Calculated properties

interstitial N at the RuAl(110)/Ti(0001) coincidence interface, interfacial solute density of one atom per 1.26 nm², 10:18 surface cells in coincidence at 5.3°, titanium layer strained by -2.2% and -4.2% | RPBE (remark: not checked against measurements; an idealized interface, with no sites tried inside the Ti) | energy of the solute at its most stable segregation site minus that at an interstitial site in bulk RuAl: -2.32 eV
RuAl (CsCl prototype), Σ3 (111)[1-10] symmetric tilt GB, O interstitial, solute coverage of one atom per 0.62 nm² | RPBE (remark: not checked against measurements) | energy of the solute at its most stable segregation site minus that at an interstitial site in bulk RuAl: -0.84 eV
nitrogen interstitial at the coincident-site interface joining RuAl(110) to the Ta-terminated WC-type TaN(0001) face, minimum-energy interstitial site, 1 solute atom/1.51 nm², supercell matching 6:10 surface cells, rotation θ = 24.7°, ε(TaN) = 1.6%, -0.5% | r2SCAN (remark: not checked against measurements; an idealized interface, with no sites tried inside the TaN) | segregation energy relative to an interstitial site in bulk RuAl (negative = favourable): -1.54 eV
RuAl(110)/3C-SiC(111) CSL heterointerface (Si-terminated SiC) with interstitial O, 1.64 nm² of interface per solute atom, surface cell ratio 13:20, relative rotation 16.1°, residual SiC strain 0.8% / -1.3% | PBEsol (remark: not checked against measurements; an idealized interface, with no sites tried inside the SiC) | energy of the solute at its most stable segregation site minus that at an interstitial site in bulk RuAl: -2.41 eV
interstitial H at the metastable form of the coincidence interface of RuAl(110) with O-terminated α-quartz SiO2(0001), minimum-energy interstitial site, 1 solute atom/1.26 nm², supercell matching 10:6 surface cells, rotation θ = 0°, ε(SiO₂) = 1.1%, -1% | r2SCAN (remark: not checked against measurements; an idealized interface, with no sites tried inside the SiO2; the partner has distorted; the clean interface may be only metastable; may not be fully relaxed; the host has moments that may be an artifact; the interface was relaxed in a higher electronic state) | segregation energy relative to an interstitial site in bulk RuAl (negative = favourable): -1.17 eV
hydrogen interstitial at the coincident-site interface joining RuAl(110) to the N-terminated TiN(111) face, 1.64 nm² of interface per solute atom, surface cell ratio 13:21, relative rotation 11.3°, residual TiN strain 1.7% / -1.2% | PBEsol (remark: not checked against measurements; an idealized interface, with no sites tried inside the TiN) | energy of the solute at its most stable segregation site minus that at an interstitial site in bulk RuAl: -0.24 eV